Calculated properties

| Compound | Space group | Theory | E_f [eV per atom] |
|---|---|---|---|
| ZrTa₂C₃ | #15 | PBEsol | -0.80 |
| Ba3SrAu2O | Immm | MACE-MPA-0 (machine-learned potential) | -1.17 |